DFT results

Within HSE06 hybrid DFT, a (001)-oriented orthorhombic AuO3Ra2 surface (space group Immm) (20.1 Å thick layer) (remark: doubtful: it includes the strain energy of another functional's geometry) is found to have an E_surf of 0.51 J/m^2.
Within DFT-LDA, a (100)-oriented tetragonal Al3As2P surface (space group I-4m2) (4.0 Å thick layer) (remark: doubtful: it includes the strain energy of another functional's geometry) is found to have an E_surf of 0.79 J/m^2.
a (100)-oriented monoclinic Po2SeTl6 surface (space group C2/m) (8.9 Å thick layer) was studied in GGA-PBEsol, where its E_surf equals 0.18 J/m^2.
a (100)-oriented tetragonal Co3Ni surface (space group I4/mmm) (7.0 Å thick layer) was studied in SevenNet-l3i5 (machine-learned potential), where its E_surf equals 2.53 J/m^2.
The (110) surface of MnFe2Ni3 (space group Amm2) (3.7 Å film) was studied in GGA-PBEsol, where its E_surf equals 2.67 J/m^2.
Within GGA-PBEsol, the (001) surface of MgZrSb (space group P4/nmm) (14.7 Å film) is found to have an E_surf of 0.66 J/m^2.
Within HSE06 hybrid DFT, the (11-20) surface of LiLuTe2 (space group R-3m) (14.7 Å film) is found to have an E_surf of 0.61 J/m^2.
The (111) surface of Cs2GeBr6 (space group Fm-3m) (12.3 Å film) was studied in DFT-LDA (remark: doubtful: it includes the strain energy of another functional's geometry), where its E_surf equals 0.11 J/m^2.
a (0001)-oriented rhombohedral Cu2MgZn4 surface (space group R-3m) (18.5 Å thick layer) was studied in mBEEF (remark: doubtful: it includes the strain energy of another functional's geometry), where its E_surf equals 1.02 J/m^2.
The (11-20) surface of rhombohedral potassium hexafluoroosmate(V) (KOsF6) (space group R-3) (3.8 Å thick layer) was studied in optPBE-vdW (remark: doubtful: it includes the strain energy of another functional's geometry), where its E_surf equals 0.22 J/m^2.
Within r2SCAN+D4, a (110)-oriented B2 BeCu surface (3.8 Å thick layer) (remark: doubtful: it includes the strain energy of another functional's geometry) is found to have an E_surf of 2.09 J/m^2.
Within HSE06 hybrid DFT, the (100) surface of Sc2Ga3AlN6 (space group C2/m) (13.6 Å film) is found to have an E_surf of 2.25 J/m^2.
Within SevenNet-0 (machine-learned potential), the (110) surface of Rh5Zn4Si (space group P4/mmm) (6.2 Å film) is found to have an E_surf of 1.71 J/m^2.
Within HSE06 hybrid DFT, the (11-20) surface of ScCrAs2 (space group R-3m) (7.5 Å film) (remark: doubtful: it includes the strain energy of another functional's geometry) is found to have an E_surf of 1.34 J/m^2.
Within r2SCAN meta-GGA, a (101)-oriented tetragonal CaCu4Mg2 surface (space group I4/mcm) (11.1 Å thick layer) is found to have an E_surf of 1.07 J/m^2.
The (110) surface of orthorhombic dilithium metasilicate (Li2SiO3) (space group Cmc21) (14.0 Å thick layer) was studied in r2SCAN meta-GGA, where its E_surf equals 1.09 J/m^2.